crystal & space group & system & method & remark & result \\
\hline
a free-standing (010) film of 6 cation layers cut from polar orthorhombic (Pca21) HfO2 & - & polar axis c, 2×1 cell, bare, doped with 2 N for O and 1 O vacancy per 53 Å² cell, dopants in the outermost cation layer at the face with the higher vacuum level before doping & one-shot HSE06 on r²SCAN+rVV10 orbitals and geometries & not checked against measurements & N dopant formation energy with NH3 as the source and H2O as the sink 2.455 eV per N \\
the transition state of the gas-phase silylation Co(CH2CHCH2)(CO)3 + Si2Cl6 → Co(SiCl3)(CO)3 + SiCl3CH2CHCH2 & - & singlet path & ωB97X-D3(BJ) & - & forming Si–C bond length 1.90 angstrom; Si–C Mayer bond order (forming bond) 1.03 \\
the reaction HCO* → CO* + H* on Hf/N-terminated HfN(100) & - & - & harmonic transition-state theory on RPBE//rev-vdW-DF2 & no saddle was found on the path & log10(kf/s⁻¹) at 200 °C 8.1; log10(kf/s⁻¹) at 300 °C 9.3; log10(kf/s⁻¹) at 400 °C 10.1; log10 of the reverse rate constant in s⁻¹ at 300 °C, per site at unit coverages 7.7 \\
hydroxylated rutile SnO2(110), with 4.7 terminal OH and 4.7 bridging OH per nm² & - & surface Sn atom (bonded to 5 O, and to O of the adsorbate; 2.0 Å below the adsorbate-free surface's top heavy atom) beside the adsorbed product of the step OH* + CF3COOH → O2CCF3* + H2O, coverage 0.78 per nm² & HSE06 ΔSCF on r²SCAN+rVV10 geometries & its lab check passed, but had no case like this; the product may have lower forms & Sn 3d5/2 relative binding energy (substrate line set to zero) 0.30 eV \\
polar orthorhombic (Pca21) ZrO2 with Sr on 6.25% of the cation sites and Nb on 12.5% of the cation sites & - & stress-free, one quasi-random Zr26Nb4Sr2O64 cell, single domain, axis 1 the long one and 3 along the polarization as counted from fluorite & DFT (PBEsol) & not checked against measurements & stiffness coefficient C44 70 GPa; stiffness coefficient C55 65 GPa; stiffness coefficient C66 97 GPa \\
clean Si(001)-2×1 & - & band of the antisymmetric stretch of H bonded to two Si (one mode per cell) at the reacting site after the step Si2H6(g) → Si2H5* + H* (at the two atoms of one dimer (bare Si and bare Si)), 2.4 nm² cell & r²SCAN+rVV10 & not checked against measurements; the product may have lower forms & surface-normal component of the infrared intensity per cell 100 km/mol \\
4H-SiC & P63mc & Mg on Si's site next to interstitial F, on the quasi-cubic site of Si, net spin 1 μB at charge 0 and 0 μB at charge -1 & DD-r²SCAN & such values missed their lab check & photon energy of vertical emission on electron capture at charge 0, if radiative 1.70 eV; vertical defect-to-conduction-band transition energy, initial charge -1 2.68 eV; classical (Franck-Condon) emission energy for radiative hole capture at charge -1 0.82 eV; optical ionization energy (vertical) for hole detrapping from charge 0 1.80 eV \\
orthorhombic IrSi & Pnma, no. 62 & iron diffusion by exchange with a vacancy, on Ir's site, paired with a vacancy of Ir, axes b < a < c & PBEsol on r²SCAN geometries & not checked against measurements; an upper bound; activation energies built on it missed their lab check & diffusion barrier along [010] 2.86 eV; upper bound on Em for in-plane migration in (100) 3.01 eV; upper limit on the migration energy for diffusion in all three dimensions 3.29 eV; energy of the highest solute–vacancy exchange transition state above the lowest-energy solute–vacancy pair 2.67 eV \\